| Compound | Theory | Remark | Result |
|---|---|---|---|
| amorphous Si72B22Ca6 oxide | r2SCAN+rVV10 | a learned potential made the glass | density 2.168 g/cc; Young's modulus 50.6 GPa; average number of nearest neighbors per cation 3.88; average nearest-neighbor bond length 1.643 Å; ΔE_f -2.90 eV/atom |
| Co0.75Ti0.14B0.11 metallic glass | r²SCAN | a learned potential made the glass | density 7.876 g/cc; average nearest-neighbor bond length 2.498 Å; ΔE_f -0.0343 eV/atom |
| a-Si0.95Li0.05O1.93 | r2SCAN+rVV10 | a learned potential made the glass | density 2.250 g/cc; Young's modulus 67.4 GPa; average number of nearest neighbors per cation 3.98; average nearest-neighbor bond length 1.636 Å; ΔE_f -2.95 eV/atom |
| a-La0.59Ti0.41O1.71 | r2SCAN+rVV10 | a learned potential made the glass | density 5.521 g/cc; Young's modulus 90.2 GPa; average number of nearest neighbors per cation 6.52; average nearest-neighbor bond length 2.310 Å; ΔE_f -3.63 eV/atom |